{"compound": "tricarbonyl(1,3-cyclohexadiene)ruthenium adsorbed on W(110), with half a layer of O in threefold hollows (2×1)", "system": "coverage 0.88 per nm², intact", "method": "rev-vdW-DF2", "remark": "a bond of the surface opens", "shortest bond length between an C atom of the adsorbate and an W atom of the surface [Å]": 2.11}